Cu(CO)(HSO₄) (P2₁/c) / r2SCAN+rVV10 shifted to the HSE06 gap / 589 nm refractive index for polarization 30° off the c-axis: 1.55 / refractive index at 589 nm for light polarized along b: 1.65 / refractive index at 589 nm in a direction 37° from the a axis: 1.79
Rh2Pt3Sn (Fddd) / DFT-r2SCAN / Pt–Pt nearest-neighbor distance: 2.75 Å / shortest Rh–Pt distance: 2.77 Å / shortest Rh–Sn distance: 2.77 Å
Ti₆GeN (R3̄m) / DFT-r2SCAN / 2p orbital population per N atom (occupied states): 4.2 / occupied N 2p band center relative to the Fermi level: -5.68 eV
UK₃O₂F₅ (I4₁/a) / DFT-r2SCAN / mass per unit volume: 4.26 g/cc; vs experiment: density 4.263 g/cm³ (tetragonal, single crystal, given as specific gravity)
Mg4PdCu (I422) / DFT-r2SCAN / imaginary dielectric function ε_2 (interband only) at 3 eV: 5.9 / imaginary dielectric function ε_2 (interband only) at 5 eV: 2.9
CaCoIr (Imma) / DFT-r2SCAN / volume: 16.9 Å3/atom
La8Rh5Ir (I-4) / DFT-r2SCAN / density of states at the Fermi level: 0.71 per eV per atom
TiMgAg₂S₄ (I4̄) / DFT-r2SCAN / compression modulus: 60 GPa